Simulation summary

When the step running along the [010] direction on the (100) facet of Pt (Fm-3m) (single-layer height, without reconstruction) is calculated with LDA on rescaled PBEsol geometries (remark: the same calculation in r2SCAN+rVV10 missed its lab check), the E_step per unit length (extrapolated to L → ∞ from terrace widths L = 5.9–13.7 Å) is 64.8 meV/Å. When the step running along the [001] direction on the (110) facet of Ir (Fm-3m) (single-layer height, without reconstruction) is calculated with LDA on rescaled PBEsol geometries (remark: the same calculation in r2SCAN+rVV10 missed its lab check; not converged with the slab's thickness or the k-mesh), the E_step per unit length (extrapolated to L → ∞ from terrace widths L = 4.1–14.9 Å) is 79.4 meV/Å.